First-principles data

| crystal | space group | case | functional | remark | result |
|---|---|---|---|---|---|
| Zr2Ga3 | Fdd2 | r2SCAN structure, axes c < a < b | r2SCAN + SOC | - | ballistic-limit conductance per cross-sectional area, current crossing the (111) plane 0.434 ×10¹⁵ S/m² |
| Rb2LaNb2O7 | Cmcm | r2SCAN structure, axes c < b < a | r2SCAN + SOC | - | ballistic-limit conductance per cross-sectional area, current crossing the (001) plane 0.199 ×10¹⁵ S/m²; ballistic-limit conductance per cross-sectional area, current crossing the (100) plane 0.00157 ×10¹⁵ S/m²; ballistic-limit conductance per cross-sectional area, current crossing the (010) plane 0.192 ×10¹⁵ S/m²; ballistic-limit conductance per cross-sectional area, current crossing the (110) plane 0.186 ×10¹⁵ S/m²; ballistic-limit conductance per cross-sectional area, current crossing the (101) plane 0.193 ×10¹⁵ S/m²; ballistic-limit conductance per cross-sectional area, current crossing the (011) plane 0.191 ×10¹⁵ S/m² |
| LuNiC2 | Amm2 | - | PBEsol | not checked against measurements; the lattice has imaginary phonons at 295 K in one or more functionals | ballistic-limit conductance per cross-sectional area, current crossing the (111) plane 0.439 ×10¹⁵ S/m²; mean ballistic G/A, averaged over all planes 0.365 ×10¹⁵ S/m² |
| PdAl2 | Fm-3m | r2SCAN structure | r2SCAN + SOC | - | ballistic-limit conductance per cross-sectional area, current crossing the (001) plane 0.952 ×10¹⁵ S/m²; ballistic-limit conductance per cross-sectional area, current crossing the (110) plane 0.918 ×10¹⁵ S/m²; ballistic-limit conductance per cross-sectional area, current crossing the (111) plane 0.969 ×10¹⁵ S/m² |
| BaAl2Si2 | Pnma | r2SCAN structure, axes b < a < c | HSE06 | its Fermi surface is small, so slight doping could change this greatly | ballistic-limit conductance per cross-sectional area, current crossing the (001) plane 0.0133 ×10¹⁵ S/m²; ballistic-limit conductance per cross-sectional area, current crossing the (100) plane 0.0212 ×10¹⁵ S/m²; ballistic-limit conductance per cross-sectional area, current crossing the (010) plane 0.0352 ×10¹⁵ S/m²; ballistic-limit conductance per cross-sectional area, current crossing the (110) plane 0.0336 ×10¹⁵ S/m²; ballistic-limit conductance per cross-sectional area, current crossing the (101) plane 0.0188 ×10¹⁵ S/m²; ballistic-limit conductance per cross-sectional area, current crossing the (011) plane 0.0333 ×10¹⁵ S/m² |
| CaHgSn | P63mc | r2SCAN structure | HSE06 | - | ballistic-limit conductance per cross-sectional area, current crossing the (0001) plane 0.0464 ×10¹⁵ S/m²; ballistic-limit conductance per cross-sectional area, current crossing the (10-10) plane 0.0804 ×10¹⁵ S/m²; ballistic-limit conductance per cross-sectional area, current crossing the (11-20) plane 0.0814 ×10¹⁵ S/m²; ballistic-limit conductance per cross-sectional area, current crossing the (10-11) plane 0.0748 ×10¹⁵ S/m² |
| RuAl6 | Cmcm | r2SCAN structure, axes b < a < c | LAK | - | ballistic-limit conductance per cross-sectional area, current crossing the (001) plane 0.312 ×10¹⁵ S/m²; ballistic-limit conductance per cross-sectional area, current crossing the (100) plane 0.155 ×10¹⁵ S/m²; ballistic-limit conductance per cross-sectional area, current crossing the (010) plane 0.373 ×10¹⁵ S/m²; ballistic-limit conductance per cross-sectional area, current crossing the (110) plane 0.302 ×10¹⁵ S/m²; ballistic-limit conductance per cross-sectional area, current crossing the (101) plane 0.246 ×10¹⁵ S/m²; ballistic-limit conductance per cross-sectional area, current crossing the (011) plane 0.365 ×10¹⁵ S/m² |
| ZrNi4Zn | F-43m | r2SCAN structure | HSE06 | - | ballistic-limit conductance per cross-sectional area, current crossing the (001) plane 0.452 ×10¹⁵ S/m²; ballistic-limit conductance per cross-sectional area, current crossing the (110) plane 0.460 ×10¹⁵ S/m²; ballistic-limit conductance per cross-sectional area, current crossing the (111) plane 0.464 ×10¹⁵ S/m² |
| NaIrO3 | Cmcm | r2SCAN structure, axes a < c < b | LAK | - | ballistic-limit conductance per cross-sectional area, current crossing the (111) plane 0.653 ×10¹⁵ S/m² |
| Cu3Au-type TiIr3 | - | - | PBEsol | not checked against measurements | ballistic-limit conductance per cross-sectional area, current crossing the (001) plane 0.996 ×10¹⁵ S/m²; ballistic-limit conductance per cross-sectional area, current crossing the (110) plane 0.963 ×10¹⁵ S/m²; ballistic-limit conductance per cross-sectional area, current crossing the (111) plane 0.979 ×10¹⁵ S/m²; mean ballistic G/A, averaged over all planes 0.980 ×10¹⁵ S/m² |
| Pd5GaP | P4/mmm | r2SCAN structure | PBEsol | the lattice has imaginary phonons at 295 K in one or more functionals | ballistic-limit conductance per cross-sectional area, current crossing the (001) plane 0.240 ×10¹⁵ S/m²; ballistic-limit conductance per cross-sectional area, current crossing the (100) plane 0.178 ×10¹⁵ S/m²; ballistic-limit conductance per cross-sectional area, current crossing the (110) plane 0.185 ×10¹⁵ S/m²; ballistic-limit conductance per cross-sectional area, current crossing the (101) plane 0.192 ×10¹⁵ S/m²; ballistic-limit conductance per cross-sectional area, current crossing the (111) plane 0.187 ×10¹⁵ S/m² |
| A15 Mo3Ge | - | - | PBEsol | not checked against measurements | ballistic-limit conductance per cross-sectional area, current crossing the (001) plane 0.815 ×10¹⁵ S/m²; ballistic-limit conductance per cross-sectional area, current crossing the (110) plane 0.784 ×10¹⁵ S/m²; ballistic-limit conductance per cross-sectional area, current crossing the (111) plane 0.784 ×10¹⁵ S/m²; mean ballistic G/A, averaged over all planes 0.796 ×10¹⁵ S/m² |
| Mg5In2 | Ibam | r2SCAN structure, axes c < a < b | r2SCAN + SOC | - | ballistic-limit conductance per cross-sectional area, current crossing the (001) plane 0.433 ×10¹⁵ S/m²; ballistic-limit conductance per cross-sectional area, current crossing the (100) plane 0.439 ×10¹⁵ S/m²; ballistic-limit conductance per cross-sectional area, current crossing the (010) plane 0.481 ×10¹⁵ S/m²; ballistic-limit conductance per cross-sectional area, current crossing the (110) plane 0.464 ×10¹⁵ S/m²; ballistic-limit conductance per cross-sectional area, current crossing the (101) plane 0.457 ×10¹⁵ S/m²; ballistic-limit conductance per cross-sectional area, current crossing the (011) plane 0.441 ×10¹⁵ S/m² |
| C36 NbZn2 | P63/mmc | r2SCAN structure | r2SCAN | - | ballistic-limit conductance per cross-sectional area, current crossing the (0001) plane 0.251 ×10¹⁵ S/m²; ballistic-limit conductance per cross-sectional area, current crossing the (10-10) plane 0.237 ×10¹⁵ S/m²; ballistic-limit conductance per cross-sectional area, current crossing the (11-20) plane 0.241 ×10¹⁵ S/m²; ballistic-limit conductance per cross-sectional area, current crossing the (10-11) plane 0.238 ×10¹⁵ S/m² |
| theta-CuGa2 | P4/mmm | - | r2SCAN | not checked against measurements | ballistic-limit conductance per cross-sectional area, current crossing the (001) plane 0.612 ×10¹⁵ S/m²; ballistic-limit conductance per cross-sectional area, current crossing the (100) plane 0.780 ×10¹⁵ S/m²; ballistic-limit conductance per cross-sectional area, current crossing the (110) plane 0.811 ×10¹⁵ S/m²; ballistic-limit conductance per cross-sectional area, current crossing the (101) plane 0.754 ×10¹⁵ S/m²; ballistic-limit conductance per cross-sectional area, current crossing the (111) plane 0.803 ×10¹⁵ S/m²; mean ballistic G/A, averaged over all planes 0.748 ×10¹⁵ S/m² |
| Ir5Sn7 | I4mm | r2SCAN structure | HSE06 | - | ballistic-limit conductance per cross-sectional area, current crossing the (001) plane 0.161 ×10¹⁵ S/m²; ballistic-limit conductance per cross-sectional area, current crossing the (100) plane 0.250 ×10¹⁵ S/m²; ballistic-limit conductance per cross-sectional area, current crossing the (110) plane 0.252 ×10¹⁵ S/m²; ballistic-limit conductance per cross-sectional area, current crossing the (101) plane 0.203 ×10¹⁵ S/m²; ballistic-limit conductance per cross-sectional area, current crossing the (111) plane 0.218 ×10¹⁵ S/m² |
| MgCu4In | F-43m | r2SCAN structure | HSE06 | - | ballistic-limit conductance per cross-sectional area, current crossing the (001) plane 0.922 ×10¹⁵ S/m²; ballistic-limit conductance per cross-sectional area, current crossing the (110) plane 0.963 ×10¹⁵ S/m²; ballistic-limit conductance per cross-sectional area, current crossing the (111) plane 0.930 ×10¹⁵ S/m² |
| eta2-CuAl | - | - | RPBE | not checked against measurements | ballistic-limit conductance per cross-sectional area, current crossing the (111) plane 0.631 ×10¹⁵ S/m²; mean ballistic G/A, averaged over all planes 0.611 ×10¹⁵ S/m² |
| ScPd2Ga | Fm-3m | r2SCAN structure | r2SCAN + SOC | the lattice has imaginary phonons at 295 K in one or more functionals | ballistic-limit conductance per cross-sectional area, current crossing the (001) plane 0.710 ×10¹⁵ S/m²; ballistic-limit conductance per cross-sectional area, current crossing the (110) plane 0.783 ×10¹⁵ S/m²; ballistic-limit conductance per cross-sectional area, current crossing the (111) plane 0.836 ×10¹⁵ S/m² |
| AuTlSb | Pna21 | r2SCAN structure, axes c < a < b | r2SCAN | without dispersion, so weakly bound layers or chains may lie too far apart | ballistic-limit conductance per cross-sectional area, current crossing the (111) plane 0.103 ×10¹⁵ S/m² |
| lithium (Li) | Im-3m | r2SCAN structure | LAK | - | ballistic-limit conductance per cross-sectional area, current crossing the (001) plane 0.775 ×10¹⁵ S/m²; ballistic-limit conductance per cross-sectional area, current crossing the (110) plane 0.769 ×10¹⁵ S/m²; ballistic-limit conductance per cross-sectional area, current crossing the (111) plane 0.793 ×10¹⁵ S/m² |
| BaPdAs | P-6m2 | r2SCAN structure | r2SCAN + SOC | without dispersion, so weakly bound layers or chains may lie too far apart | ballistic-limit conductance per cross-sectional area, current crossing the (0001) plane 0.118 ×10¹⁵ S/m²; ballistic-limit conductance per cross-sectional area, current crossing the (10-10) plane 0.500 ×10¹⁵ S/m²; ballistic-limit conductance per cross-sectional area, current crossing the (11-20) plane 0.509 ×10¹⁵ S/m²; ballistic-limit conductance per cross-sectional area, current crossing the (10-11) plane 0.407 ×10¹⁵ S/m² |
| MnP-type palladium monosilicide | Pnma | r2SCAN structure, axes b < a < c | r2SCAN | - | ballistic-limit conductance per cross-sectional area, current crossing the (001) plane 0.459 ×10¹⁵ S/m²; ballistic-limit conductance per cross-sectional area, current crossing the (100) plane 0.612 ×10¹⁵ S/m²; ballistic-limit conductance per cross-sectional area, current crossing the (010) plane 0.496 ×10¹⁵ S/m²; ballistic-limit conductance per cross-sectional area, current crossing the (110) plane 0.543 ×10¹⁵ S/m²; ballistic-limit conductance per cross-sectional area, current crossing the (101) plane 0.581 ×10¹⁵ S/m²; ballistic-limit conductance per cross-sectional area, current crossing the (011) plane 0.502 ×10¹⁵ S/m² |
| cubic lutetium dihydride | - | r2SCAN structure | LAK | - | ballistic-limit conductance per cross-sectional area, current crossing the (001) plane 0.496 ×10¹⁵ S/m²; ballistic-limit conductance per cross-sectional area, current crossing the (110) plane 0.534 ×10¹⁵ S/m²; ballistic-limit conductance per cross-sectional area, current crossing the (111) plane 0.567 ×10¹⁵ S/m² |
| Ti2GaN | P63/mmc | r2SCAN structure | LAK | - | ballistic-limit conductance per cross-sectional area, current crossing the (0001) plane 0.475 ×10¹⁵ S/m²; ballistic-limit conductance per cross-sectional area, current crossing the (10-10) plane 0.479 ×10¹⁵ S/m²; ballistic-limit conductance per cross-sectional area, current crossing the (11-20) plane 0.476 ×10¹⁵ S/m²; ballistic-limit conductance per cross-sectional area, current crossing the (10-11) plane 0.497 ×10¹⁵ S/m² |
| Ta3Sn | Pm-3n | r2SCAN structure | HSE06 | - | ballistic-limit conductance per cross-sectional area, current crossing the (001) plane 0.591 ×10¹⁵ S/m²; ballistic-limit conductance per cross-sectional area, current crossing the (110) plane 0.621 ×10¹⁵ S/m²; ballistic-limit conductance per cross-sectional area, current crossing the (111) plane 0.626 ×10¹⁵ S/m² |
| gamma-titanium monohydride | P42/mmc | r2SCAN structure | LAK | the lattice has imaginary phonons at 295 K in one or more functionals | ballistic-limit conductance per cross-sectional area, current crossing the (001) plane 0.693 ×10¹⁵ S/m²; ballistic-limit conductance per cross-sectional area, current crossing the (100) plane 0.335 ×10¹⁵ S/m²; ballistic-limit conductance per cross-sectional area, current crossing the (110) plane 0.340 ×10¹⁵ S/m²; ballistic-limit conductance per cross-sectional area, current crossing the (101) plane 0.493 ×10¹⁵ S/m²; ballistic-limit conductance per cross-sectional area, current crossing the (111) plane 0.441 ×10¹⁵ S/m² |
| TaPt3 | Pmmn | r2SCAN structure, axes a < c < b | PBEsol | - | ballistic-limit conductance per cross-sectional area, current crossing the (001) plane 0.294 ×10¹⁵ S/m²; ballistic-limit conductance per cross-sectional area, current crossing the (100) plane 0.541 ×10¹⁵ S/m²; ballistic-limit conductance per cross-sectional area, current crossing the (010) plane 0.560 ×10¹⁵ S/m²; ballistic-limit conductance per cross-sectional area, current crossing the (110) plane 0.533 ×10¹⁵ S/m²; ballistic-limit conductance per cross-sectional area, current crossing the (101) plane 0.471 ×10¹⁵ S/m²; ballistic-limit conductance per cross-sectional area, current crossing the (011) plane 0.448 ×10¹⁵ S/m² |
| Li2AuSn | F-43m | r2SCAN structure | HSE06 | - | ballistic-limit conductance per cross-sectional area, current crossing the (001) plane 0.627 ×10¹⁵ S/m²; ballistic-limit conductance per cross-sectional area, current crossing the (110) plane 0.622 ×10¹⁵ S/m²; ballistic-limit conductance per cross-sectional area, current crossing the (111) plane 0.636 ×10¹⁵ S/m² |
| ullmannite-type NiSbSe | - | r2SCAN structure | PBEsol | - | ballistic-limit conductance per cross-sectional area, current crossing the (001) plane 0.369 ×10¹⁵ S/m²; ballistic-limit conductance per cross-sectional area, current crossing the (110) plane 0.335 ×10¹⁵ S/m²; ballistic-limit conductance per cross-sectional area, current crossing the (111) plane 0.341 ×10¹⁵ S/m² |
| gamma-TiCu | - | - | RPBE | not checked against measurements | ballistic-limit conductance per cross-sectional area, current crossing the (001) plane 0.519 ×10¹⁵ S/m²; ballistic-limit conductance per cross-sectional area, current crossing the (100) plane 0.713 ×10¹⁵ S/m²; ballistic-limit conductance per cross-sectional area, current crossing the (110) plane 0.679 ×10¹⁵ S/m²; ballistic-limit conductance per cross-sectional area, current crossing the (101) plane 0.688 ×10¹⁵ S/m²; ballistic-limit conductance per cross-sectional area, current crossing the (111) plane 0.672 ×10¹⁵ S/m²; mean ballistic G/A, averaged over all planes 0.655 ×10¹⁵ S/m² |
| ScCu2 | I4/mmm | - | r2SCAN | not checked against measurements | ballistic-limit conductance per cross-sectional area, current crossing the (001) plane 0.470 ×10¹⁵ S/m²; ballistic-limit conductance per cross-sectional area, current crossing the (100) plane 0.533 ×10¹⁵ S/m²; ballistic-limit conductance per cross-sectional area, current crossing the (110) plane 0.574 ×10¹⁵ S/m²; ballistic-limit conductance per cross-sectional area, current crossing the (101) plane 0.538 ×10¹⁵ S/m²; ballistic-limit conductance per cross-sectional area, current crossing the (111) plane 0.568 ×10¹⁵ S/m²; mean ballistic G/A, averaged over all planes 0.537 ×10¹⁵ S/m² |